First-principles data

Q: What does r²SCAN give for Cl substituting for Si at the coincidence interface of B20 CoSi(001) with N-terminated TiN(111) (substituting on the most compressed Si site, one solute atom per 1.15 nm², matched at 6:15 surface cells, rotated by 0°, TiN strained by 1.5% and -2.4%) (remark: not checked against measurements; an idealized interface, with no sites tried inside the TiN; the host has moments that may be an artifact; the interface was relaxed in a higher electronic state)?
A: The energy of the segregated solute minus that of the solute on a substitutional site in bulk CoSi is -1.58 eV.